Simulation summary

DFT-HSE06 predicts that tetragonal PdCo2Ge2 (P4/mbm) (remark: doubtful: it includes the strain energy of another functional's geometry) has a formation energy per atom of -0.02 eV/atom.
DFT-r2SCAN gives tetragonal Ca5AuZn4 (P4/mmm) a formation energy per atom of -0.34 eV/atom.
DFT-PBEsol gives Hf3RhCo2Al3 (P-62m) a formation energy per atom of -0.66 eV/atom.
DFT-HSE06 gives tetragonal TlHF2 (I4/mcm) a formation energy per atom of -1.77 eV/atom.
DFT-r2SCAN predicts that cubic VCr (Fd-3m) has a formation energy per atom of 0.08 eV/atom.
DFT-HSE06 predicts that La2AgCu (Pmn21) (remark: doubtful: it includes the strain energy of another functional's geometry) has a formation energy per atom of -0.21 eV/atom.
r2SCAN+rVV10 gives monoclinic Sn4Ge4Se3STe4 (Cm) a formation energy per atom of -0.23 eV/atom.
DFT-PBEsol predicts that monoclinic BaSrGeO4 (P21/m) has a formation energy per atom of -2.53 eV/atom.
DFT-HSE06 gives Ru7Co3 (P-6m2) (remark: doubtful) a formation energy per atom of 0.11 eV/atom.
DFT-HSE06 gives Rb2CaZn2Se4 (C2/m) a formation energy per atom of -1.33 eV/atom.
DFT-PBEsol predicts that LaPdPb (P-62m) has a formation energy per atom of -0.78 eV/atom.
DFT-HSE06 gives Au3TaSe2S2 (Cmm2) a formation energy per atom of -0.43 eV/atom.
DFT-r2SCAN gives monoclinic MnFe3Co (Cm) (remark: doubtful) a formation energy per atom of -0.02 eV/atom.
PET-OMAD-S (machine-learned potential) predicts that hexagonal V4AuCuC2 (P-6m2) has a formation energy per atom of -0.37 eV/atom.
DFT-HSE06 gives hexagonal NbCu2 (P6/mmm) (remark: doubtful: it includes the strain energy of another functional's geometry) a formation energy per atom of 0.04 eV/atom.
HSE06+D3(BJ) predicts that a 2D sheet of monoclinic VSnS4 (C2/m) (1 layer) (remark: doubtful: it includes the strain energy of another functional's geometry) has a formation energy per atom of -0.61 eV/atom.
DFT-HSE06 gives orthorhombic calcium scandate (CaSc2O4) (Cmcm) a formation energy per atom of -3.53 eV/atom.
DFT-r2SCAN predicts that trigonal Hf9TaNb2O3 (P-3m1) has a formation energy per atom of -1.13 eV/atom.
DFT (LDA) predicts that rhombohedral Ba2Pd6SiAs (R-3m) (remark: doubtful: it includes the strain energy of another functional's geometry) has a formation energy per atom of -0.66 eV/atom.
r2SCAN+D3(BJ)+SOC predicts that trigonal La3ZnIn2 (P-3m1) (remark: doubtful: it includes the strain energy of another functional's geometry) has a formation energy per atom of -0.52 eV/atom.
vdW-DF3-opt1 predicts that CaRhSb2 (P4/nmm) (remark: doubtful: it includes the strain energy of another functional's geometry) has a formation energy per atom of -0.69 eV/atom.
r2SCAN+SOC predicts that orthorhombic Ta2VRu5 (Pbam) (remark: doubtful: it includes the strain energy of another functional's geometry) has a formation energy per atom of -0.39 eV/atom.
MACE-MPA-0 (machine-learned potential) predicts that orthorhombic W2Cr (Cmcm) has a formation energy per atom of 0.07 eV/atom.
DFT-PBEsol predicts that monoclinic barium iridate (C2/m) has a formation energy per atom of -1.70 eV/atom.